First-principles data

## amorphous SiO<sub>2</sub> with 4.1 OH/nm², band of the antisymmetric Si-O stretch of OH bonded to Si (mixed with the bend of OH bonded to Si; one mode per cell) at the reacting site after the step O-H* + SiMe3Cl → O-SiMe3* + HCl, 1.5 nm² cell
r2SCAN+rVV10 results
remark: not checked against measurements; one small patch, and a learned potential made the glass; the product may have lower forms
IR intensity per cell with the field normal to the surface: 7.9 km/mol